Simulation summary

* Nb2Ni2GeSi (Pmc21), (010) surface, 7.1 Å film: PBEsol density of states within about 0.2 eV of the Fermi energy 0.973 states/eV per atom
* Cd3MgS2Se2 (Amm2), neutral sulfur vacancy defect (Vac_S) (next to 4 Cd), 32-atom cell: HSE06 average outward movement of the atoms coordinating the defect site -0.244 angstrom, largest displacement of a host atom 0.680 angstrom
* SnGaAg2Ba (P4/nmm), (100) facet, 11.8 Å film: r2SCAN E_vac − EF 3.58 eV
* Au2InSb (P-6m2), (11-20) facet, 6.5 Å film: HSE06 computed bandgap energy 0.00 eV
* NbBiSr2O6 (R3), neutral oxygen self-interstitial (O_i), 30-atom cell, from the pure elements: LDA (remark: doubtful: it includes the strain energy of another functional's geometry) formation enthalpy -0.02 eV
* Pd3Ca2Sb (P63/mmc), (10-10) facet, 14.5 Å film: r2SCAN+SOC density of states within about 0.2 eV of the Fermi energy 0.490 states/eV per atom
* Cr2CaSrO8 (I-4m2), neutral oxygen vacancy defect (Vac_O) (site 1 of 2), 36-atom cell: optPBE-vdW total spin moment per cell 2 Bohr magnetons, largest on-site spin moment 0.839 Bohr magnetons
* Hf6TiC5N2 (Cm), neutral Hf vacancy (site 6 of 6), 42-atom cell, from the pure elements: optB86b-vdW (remark: doubtful: it includes the strain energy of another functional's geometry) formation enthalpy 6.82 eV
* KAuC2 (P4/mmm): PBEsol volume 23.1 Å3/atom
* M'-type gadolinium tantalate, ruthenium at the tantalum position (Ru_Ta), 1 in 4: PBEsol energy of substitution 7.86 eV
* MoTaN (P4/nmm): PBEsol density of states within about 0.4 eV of the Fermi energy 0.246 states/eV per atom
* Si3Ge2Sn (Cm), magnesium at the tin position (Mg_Sn) (next to 4 Ge), 1 in 6: r2SCAN (remark: doubtful) energy of substitution 0.79 eV
* LiNaPo (P4/nmm), antimony at the polonium position (Sb_Po), 1 in 8: mBJ (remark: doubtful) total spin moment per cell 0.333 Bohr magnetons, largest on-site spin moment 0.094 Bohr magnetons
* Ca3SiO (Imma), phosphorus at the oxygen position (P_O), 1 in 6: r2SCAN+D4 energy of substitution 6.34 eV
* HfNAt (Pmmn), two-dimensional structure, 2 layers: sX-LDA computed Eg^dir 1.558 eV
* FePt8 (I4/mmm), (100) surface, 8.3 Å film: r2SCAN density of states within about 0.2 eV of the Fermi energy 0.975 states/eV per atom, degree of spin polarisation around EF -17.26 %, largest on-site spin moment 3.569 Bohr magnetons